First-principles data

r2SCAN predicts that an In atom (bonded to 4 O and 1 H; to 5 O without the defect; 2.09 Å from the defect) at interstitial H (charge -1; as H on metal; nearest metals In at 1.9 Å, In at 2.1 Å, Ga at 3.1 Å, Ga at 3.1 Å and Zn at 3.4 Å) in amorphous InGaZnO4 of low density (5.24 g/cm³) (remark: such values missed their lab check, which had only other elements; a learned potential made the glass; usually not the lowest form at this charge) has a quadrupole coupling C_Q of ¹¹⁵In of -227 MHz and a field-gradient asymmetry η of 0.68.